crystal; system; method; remark; average length of the bonds undergoing the stretching vibration [angstrom]
amorphous SiO2 with 4.1 OH/nm²; "band of the Si-O stretch of OH bonded to Si (mixed with the bend of OH bonded to Si; motion of the slab's own bonds; the higher in wavenumber of 2 such; one mode per cell) at the reacting site before the step O-H* + Hf(NEtMe)4 → O-Hf(NEtMe)3* + HNEtMe, 1.5 nm² cell"; DFT-PBEsol; one small patch, and a learned potential made the glass; 1.602